oxygen-doped AlP (F-43m) with a dopant concentration of 7.6×10²⁰ atoms/cm³ (3.12% of the phosphorus replaced), periodic array of neutral dopants, at the undoped r2SCAN lattice, site symmetry 3m, no spin-orbit coupling; HSE06 on r2SCAN geometries (remark: not checked against measurements); O contribution to the conduction band minimum: 1.4 %; CBM spin splitting (minority − majority): -0.097 eV